Formula & System & Theory & Remark & Length of the breaking Ni-N bond in the transition state [Å] & Total net Bader charge of the adsorbed species in the TS geometry [e] & ZPE correction to E$_a$,fwd [eV] \\
\hline
reaction Ni(tmeda)Cl* → NiCl* + tmeda* on Ni/Si-terminated NiSi(010) (axes b < a < c) & tmeda: tetramethylethylenediamine & rev-vdW-DF2 & the saddle has no imaginary mode on a rigid slab; the surface itself rearranges & 2.29 & -0.31 & -0.02 \\